{"formula": "clean W(110)", "case": "surface W atom (bonded to 10 W, and to Ga of the adsorbate; level with the adsorbate-free surface's top heavy atom) beside intact adsorbed GaMe3, coverage 0.88 per nm²", "xc": "r2SCAN ΔSCF on r2SCAN+rVV10 geometries", "remark": "its lab check passed, but had no case like this; at best metastable, as a reacted form is lower", "W 4f7/2 core-level binding energy relative to EF (calibrated against one experimental peak) [eV]": 31.09, "W 4f7/2 binding energy shift relative to the substrate peak [eV]": -0.31, "initial-state contribution to the W 4f7/2 core-level shift relative to the substrate peak [eV]": -0.17, "final-state contribution to the W 4f7/2 core-level shift relative to the substrate peak [eV]": -0.14}
{"formula": "[NiCl(H₂O)₅]²⁺ in aqueous solution", "case": "octahedral, doublet", "xc": "ωB97M-V/SMD//B3LYP-D4 with 12 explicit outer waters", "total IAO charge on the outer water molecules [e]": 0.79}
{"formula": "diffusion of the interstitial N in bulk MnP-type NiSi", "xc": "DFT (PBEsol)", "remark": "not checked against measurements", "migration barrier Em [eV]": 0.74}
{"formula": "neutral Ge–O bond hydrolysis in Ge(SiH₃)₃–OH (SiGe cluster model) in water", "case": "3 further explicit waters, in pure water, an alternative to the lowest path found, associative path", "xc": "r2SCAN-D4/SMD//B3LYP-D4", "remark": "this method missed its lab check", "overall free-energy barrier ΔG‡ (25 °C, largest climb from the reactants or any earlier minimum) [kJ mol⁻¹]": 101.7}
{"formula": "amorphous form of InGaZnO₄", "case": "O atom (neighbours Zn at 1.95 Å (which has 4 O), Ga at 1.95 Å (4 O), Zn at 1.97 Å (4 O), Ga at 2.03 Å (4 O); 2.38 Å from the defect) at an O vacancy holding one H (charge -1; as H on metal; the missing O was bonded to 2 Ga and 1 Zn; nearest metals Ga at 1.4 Å, Zn at 1.9 Å, Ga at 2.3 Å, Ga at 3.0 Å and Zn at 3.4 Å)", "xc": "r2SCAN ΔSCF", "remark": "not checked against measurements; a learned potential made the glass; it may ionize in a larger cell; metals trap two of the electrons, and in HSE06 such forms are almost never as stable as charge +1; without the cell's charged background, about 0.2 eV higher per unit of positive charge", "O 1s core-level shift (CLS) from the mean O binding energy in the pristine film [eV]": 0.14}
{"formula": "clean (111)-oriented Cu₂O surface", "case": "surface Cu atom (bonded to H and 2 O; 0.6 Å below the adsorbate-free surface's top heavy atom) beside reacted SiH4 (split into SiH3 (on Cu and O) and H (on Cu)), coverage 0.81 per nm²", "xc": "PBEsol ΔSCF on r2SCAN+rVV10 geometries", "remark": "its lab check passed, but had no case like this; another termination may be more stable; the surface is metastable, as it has a lower form; includes a rearrangement of the slab; its calibration, in a metal, may not carry over; other products may be lower; less sure for a transition metal in a compound", "EB(Cu 2p3/2) (adsorbate-free surface E_vac = 0, calibrated to one experimental line) [eV]": 937.59}
{"formula": "(11-20)-oriented 180° wall in LiNbO₃ (R3c)", "case": "the Y wall, at -3% biaxial strain across the polar axis", "xc": "HSE06 on r2SCAN+rVV10 geometries", "remark": "not checked against measurements", "wall energy [mJ/m²]": 192.4, "domain-wall motion barrier per unit wall area [mJ/m²]": 45.5}
{"formula": "m-hafnium(IV) oxide", "case": "Sr_Hf–S_O center, charge +1, spin 1/2, on the O site with 3 Hf at a mean 2.08 Å, about C1 symmetry, nucleus: O with 3 Hf at 2.04 to 2.13 Å, 2.55 Å from the atom with the most spin", "xc": "HSE06 hybrid DFT", "remark": "this charge is never the stable one", "isotropic hyperfine parameter a for ¹⁷O [MHz]": -18.2, "anisotropic ¹⁷O hyperfine coupling constant b (A∥ = a + 2b) [MHz]": -9.11, "nuclear quadrupole coupling constant of ¹⁷O [MHz]": 1.00, "EFG asymmetry (Vxx − Vyy)/Vzz": 0.46, "local spin population from Voronoi analysis [electrons]": 0.057, "s-orbital spin population in the atom's PAW sphere [electrons]": 0.002}
{"formula": "the aqueous cleavage of the Ge-O bond of Ge(OH)F2-OSiH3 (a cluster model of SiGe's oxide) by H2O2 (keeping its O-O bond)", "case": "3 further explicit waters, etchant at 1 mol/L, associative path", "xc": "r2SCAN-D4/SMD//B3LYP-D4", "remark": "this method missed its lab check", "Gibbs free energy of the fourth intermediate (adduct) relative to the separated reactants at 25 °C [kJ mol⁻¹]": 4.3, "ΔG(TS5, Ge-O breaking) at 25 °C relative to separated reactants [kJ mol⁻¹]": 18.3, "free energy of the product complex with respect to the isolated reactants at 25 °C [kJ mol⁻¹]": 3.7}
{"formula": "clean Cu(111)", "case": "surface Cu atom (bonded to 9 Cu, and to N of the adsorbate; 0.2 Å above the adsorbate-free surface's top heavy atom) beside intact adsorbed (3-dimethylaminopropyl)dimethylindium, coverage 1.14 per nm²", "xc": "r2SCAN+rVV10", "remark": "partly dissociated, with a bond stretched by over 18%; at best metastable, as a reacted form is lower", "minimum Cu–Cu bond length [Å]": 2.54, "Cu-Cu bond length (max) [Å]": 2.67, "copper–nitrogen bond distance to the adsorbate [Å]": 2.20}
{"formula": "Si₃H₈* → SiH₃SiH₂* + SiH₃* on the (100) face of CoSi, Co/Si-terminated, with 4.3 PF₃ nm⁻² preadsorbed", "case": "1.17 nm² cell", "xc": "rev-vdW-DF2", "remark": "this method missed its lab check on clean surfaces' barriers; only an estimate, as no saddle converged", "activation energy from the adsorbed reactant [eV]": 1.36, "reverse Ea relative to isolated adsorbed products [eV]": 2.03, "TS energy vs. gas-phase reactant [eV]": 0.18, "coverage-induced shift of the transition-state energy from its clean-surface value, both relative to the gas phase [eV]": 3.26}
{"formula": "aqueous equilibrium [Ce(H2O)8]³⁺ + C4H2O4²⁻ ⇌ [Ce(C4H2O4)(H2O)8]⁺", "case": "ligand, in any protonation state: maleate", "xc": "ωB97M-V/SMD//B3LYP-D4 with no outer waters", "remark": "this method missed its lab check; the method's mean absolute error on like measurements is 9.3 log units", "log K for binding at 25 °C": 11.1, "standard Gibbs free energy change for the reaction at 25 °C [kJ mol⁻¹]": -63.3}
{"formula": "the aqueous cleavage of the Si-N bond of Si(OSiH3)2(NH2)-NHSiH3 (a cluster model of silicon oxynitride) by F⁻ with NH4⁺", "case": "3 further explicit waters, etchant at 1 mol/L, its parts already together, associative path", "xc": "PBE0-D3(BJ)/SMD//B3LYP-D4", "remark": "this method missed its lab check; ωB97M-V's Si-N barriers are far below those from measured etch rates", "overall free-energy barrier ΔG‡ (25 °C, largest climb from the reactants or any earlier minimum) [kJ mol⁻¹]": 47.7, "lg(k/s⁻¹) per bond from Eyring theory at 25 °C and c(preassociated etchant) = 1 mol/L": 4.4}
{"formula": "calcium difluoride", "sg": "Fm-3m", "case": "diffusion of interstitial cobalt, path: the lowest for long-range travel, charge +1", "xc": "r2SCAN meta-GGA", "remark": "the supercell may bias an open shell's anisotropy; not checked against measurements", "lowest principal value of the elastic dipole difference, saddle point minus orientation-averaged ground state (positive = expansive) [eV]": 1.2, "ΔP2 (ΔP1 ≤ ΔP2 ≤ ΔP3), principal values of the saddle-point elastic dipole minus the orientation-averaged ground-state dipole, positive = expansive [eV]": 8.4, "maximum eigenvalue of the elastic dipole difference P_saddle − ⟨Pgs⟩, with ⟨ ⟩ the average over orientations (positive = expansive) [eV]": 14.4}
{"formula": "thermal ALD of PtSi on Si-terminated PtSi(011) (axes b < a < c) from PtF6, then Si3H8", "case": "doses: 10 Pa for 2 s then 100 Pa for 10 s, with 5 s purges", "xc": "a mean-field microkinetic model on optB88-vdW//rev-vdW-DF2 (worse than guessing on published processes)", "remark": "this model missed its lab check; some by-products' volatility is assumed; saturation is unsure, as dense layers rebuild the surface; self-limited growth, off the film's composition", "net growth per cycle of silicon at a deposition temperature of 100 °C [atoms/nm²]": 0.015}
{"formula": "w-AlN with 6.25% Si and 2.08% compensating vacancies on the cation sublattice", "case": "(0001) film at -3% biaxial strain, one quasi-random Al44Si3N48 cell, uniform polarization reversal through the layered hexagonal structure", "xc": "r2SCAN+rVV10", "average volume per cation in the transition-state structure [Å^3]": 18.24, "c/a ratio at the transition state": 1.557, "computed VBM–CBM gap (at the transition state) [eV]": 4.0}
{"formula": "the aqueous cleavage of the Si-C bond of SiF3-C2H5 (a cluster model of a low-k film, as made or after a plasma) by water", "case": "3 further explicit waters, in pure water, associative path", "xc": "LC-ωPBE-D3(BJ)/SMD//B3LYP-D4", "remark": "this method missed its lab check", "overall free-energy barrier ΔG‡ (25 °C, largest climb from the reactants or any earlier minimum) [kJ mol⁻¹]": 145.1, "log10 of the reaction rate per bond in 1/s from the Eyring equation for pure water at 25 °C": -12.6}
{"formula": "amorphous In-Zn-O with In:Zn = 1:3", "case": "O atom (bonded to 1 In and 3 Zn; 3.99 Å from the defect) at an O vacancy with one H 3.4 Å away (charge -1; as H on metal; the missing O was bonded to 3 In and 1 Zn; the metals nearest to the vacant site are In at 1.7 Å, Zn at 2.0 Å, Zn at 2.2 Å, Zn at 2.7 Å and Zn at 3.0 Å)", "xc": "r2SCAN meta-GGA", "remark": "not checked against measurements; a learned potential made the glass; it may ionize in a larger cell; metals trap two of the electrons, and in HSE06 such forms are almost never as stable as charge +1; without the cell's charged background, about 0.2 eV higher per unit of positive charge; with the core hole its sign may differ", "initial-state oxygen 1s core-electron binding energy minus its mean value in the film without defects [eV]": 0.50, "ΔEB(O 1s, initial state) with respect to the same site in the defect-free cell [eV]": 0.03}
{"formula": "non-crystalline In–Ga–Zn oxide with [In]:[Ga]:[Zn] = 2:3:1", "case": "O atom (neighbours Ga at 1.80 Å (which has 4 O), Ga at 1.89 Å (4 O), Zn at 2.14 Å (5 O)), defect-free, quenched sample 7, 1 eV broadening, energy scale calibrated to ZnO's measured peak", "xc": "r2SCAN with a full core hole", "remark": "not checked against measurements; a learned potential made the glass", "O K-edge XANES peak height (absolute cross section, peak 1 of 3) [Mb]": 1.28, "O K-edge XAS peak cross-section (peak 2 of 3) [Mb]": 0.99, "oxygen K-edge X-ray absorption cross section at peak 3 of 3 [Mb]": 0.40}
{"formula": "bare tetragonal SrTiO3(001), SrO-ended", "case": "ordered monolayer of the amine C6H7N (R-NH2 → RNH2*, R = phenyl), 3.3 molecules per nm², 1 per cell", "xc": "BEEF-vdW on rev-vdW-DF2 geometries", "remark": "this kind of calculation missed its lab check; such changes were mostly too negative", "coating-induced work function change Δφ from the vacuum level shift under flat-band conditions [eV]": 0.26}
{"formula": "amorphous In-Zn-O with In:Zn = 5:1", "case": "In atom (bonded to 6 O; 3.92 Å from the defect) at an O vacancy holding two H (charge 0; as two H on metals; the missing O was bonded to 3 In; nearest metals In at 1.8 Å, In at 2.2 Å, In at 2.3 Å, In at 3.1 Å and In at 3.3 Å)", "xc": "r2SCAN meta-GGA", "remark": "such values missed their lab check, which had only other elements; a learned potential made the glass; includes a lasting rearrangement of the glass", "C_Q (e²qQ/h) of ¹¹⁵In [MHz]": 82, "electric-field-gradient (EFG) asymmetry η": 0.25}
{"formula": "thermal ALD of CuAl2 on Al-terminated θ-CuAl2(001) from Cu(hfac)(cod), then AlCl3, then H2", "case": "doses: 10 Pa for 2 s then 100 Pa for 10 s then 100 Pa for 10 s, with 5 s purges, cod: 1,5-cyclooctadiene, hfac: hexafluoroacetylacetonate", "xc": "a mean-field microkinetic model on RPBE//rev-vdW-DF2 (worse than guessing on published processes)", "remark": "this model missed its lab check; the precursor already loosens a ligand as it lands; the model has no sink for the precursor's carbon, so any that stays limits growth; saturation is unsure, as dense layers rebuild the surface; no growth of CuAl2, with solid C favoured; that may be false, as this functional puts deposition too far uphill", "net growth per cycle of aluminum at a deposition temperature of 100 °C [atoms/nm²]": 0.00, "net growth per cycle of copper at a deposition temperature of 100 °C [atoms/nm²]": 0.00, "net growth per cycle of aluminum at a deposition temperature of 300 °C [atoms/nm²]": -0.075, "net growth per cycle of copper at a deposition temperature of 300 °C [atoms/nm²]": 0.00}
{"formula": "am-Al₂O₃ with a surface OH concentration of 7.2 per nm²", "case": "surface O atom (bonded to Al, and to Ti of the adsorbate; 0.1 Å below the adsorbate-free surface's top heavy atom) beside the adsorbed product of the step O-H* + TiCl4 → O-TiCl3* + HCl, coverage 0.90 per nm²", "xc": "r2SCAN on r2SCAN+rVV10 geometries", "remark": "one small patch, and a learned potential made the glass; the surface is metastable, as it has a lower form; the product may have lower forms", "Bader charge on O in the ground state [e]": -1.20, "atoms-in-molecules (AIM) charge on O with the core vacancy present and its charge counted [e]": -0.74}
{"formula": "hafnium metal", "sg": "P6₃/mmc", "case": "Bi_Hf center", "xc": "RPBE on r2SCAN geometries", "remark": "not checked against measurements", "dissolution energy of Bi, referenced to bulk Bi [eV]": 0.09}
{"formula": "α-quartz SiO₂(10-10) surface with 7.6 vicinal Si-OH groups per nm²", "case": "etch step (*O)3Si(OH) + HF(g) → (*O)2SiF(OH) + *OH (HF breaking the Si-O back bond), 1.31 nm² cell", "xc": "RPBE//r2SCAN+rVV10", "remark": "not checked against measurements", "adsorption energy E_ads before reaction (negative = exothermic) [eV]": -0.32}
{"formula": "monoclinic zirconium(IV) oxide", "case": "Cl_O–Ca_Zr center, charge -2, spin 1/2, on the O site with 3 Zr at a mean 2.09 Å, about C1 symmetry, nucleus: Cl with 2 Zr at 2.44 to 2.47 Å, 3 O at 2.62 to 2.78 Å and 1 Ca at 2.66 Å, part of the defect, 2.47 Å from the atom with the most spin", "xc": "r2SCAN on HSE06 geometries", "³⁵Cl nuclear quadrupole coupling constant e²qQ/h [MHz]": -12.3, "local spin population from Voronoi analysis [electrons]": 0.013}
{"formula": "N vacancy with added O near the interface of Si₃N₄ on the polar faces of GaN", "case": "1.5 Å into the amorphous Si3N4 from interface 1, the Ga face, (0001), of GaN against Si3N4", "xc": "r2SCAN meta-GGA", "remark": "one site in one model; the defect moves or rebonds away from this site; the same calculation in HSE06 missed its lab check", "trap energy ET − EV for the +1/-1 transition, with respect to the GaN valence band [eV]": 1.97}
{"formula": "3C-SiC (space group F-43m) doped with 1.5×10²¹ cm⁻³ O occupying 3.12% of the Si sites", "case": "periodic array of neutral dopants, at the undoped r2SCAN lattice, site symmetry mm2, no spin-orbit coupling", "xc": "r2SCAN meta-GGA", "remark": "not checked against measurements", "computed centre of gravity of the lowest majority-spin impurity band in the gap above the valence-band edge [eV]": 0.05, "computed bottom of the lowest in-gap impurity band (majority spin) above the VBM [eV]": -0.15, "computed upper edge of the lowest majority-spin in-gap impurity band above the VBM [eV]": 0.16, "electron occupancy of the lowest spin-up (majority) impurity band in the gap [%]": 100, "O weight of the lowest majority-spin impurity band in the band gap [%]": 15, "share on O's neighbours of the lowest majority-spin impurity band in the gap [%]": 37}
{"formula": "(-111)-oriented HfF₄ surface", "case": "reaction Hf* + F* + HCl(g) → HfCl* + HF(g) at a top Hf atom (originally bonded to 6 F), 1.78 nm² cell", "xc": "r2SCAN+rVV10", "remark": "not checked against measurements", "ΔE_rxn for the ligand-uptake step [eV]": 0.22}
{"formula": "amorphous Ga-Zn-O with Ga:Zn = 2:1", "case": "Zn atom (bonded to 4 O; 2.47 Å from the defect) at interstitial H (charge +1; as a hydroxyl; nearest metals Ga at 2.3 Å, Zn at 2.5 Å, Zn at 2.5 Å, Ga at 2.9 Å and Ga at 3.1 Å)", "xc": "r2SCAN meta-GGA", "remark": "such values missed their lab check; a learned potential made the glass", "⁶⁷Zn NQCC (C_Q) [MHz]": -17.6, "electric-field-gradient (EFG) asymmetry η": 0.53}
{"formula": "ZrSiO4", "sg": "I41/amd", "case": "P on Si's site next to Y on Zr's site, charge +1, spin 1/2, about Cs symmetry, nucleus: Si with 4 O at 1.59 to 1.69 Å, 1.69 Å from the atom with the most spin", "xc": "HSE06 hybrid DFT", "remark": "the isotropic part lacks core polarization", "²⁹Si A-tensor principal component of least magnitude [MHz]": 25.8, "median-magnitude eigenvalue of A(²⁹Si) [MHz]": 27.8, "largest-magnitude principal value of the ²⁹Si hyperfine tensor [MHz]": 29.9}
{"formula": "tungsten monocarbide", "sg": "P-6m2", "case": "freestanding 3.06-nm-thick (11-20)-oriented thin film, 21 atomic layers", "xc": "PBEsol on rescaled r2SCAN geometries", "remark": "this method missed its lab check on elements' work functions", "Φ [eV]": 4.71}